{"formula": "wurtzite ZnO", "sg": "P6_3mc, hexagonal", "case": "V_O, charge state q = 0", "xc": "DFT-r2SCAN", "remark": "a lower structure may have been missed; this charge state may not be the stable one", "minimum vacancy-to-zinc distance d_min [Å]": 1.72, "separation between the vacant lattice site and the 2nd through 4th closest neighboring zinc atoms [Å]": 1.75}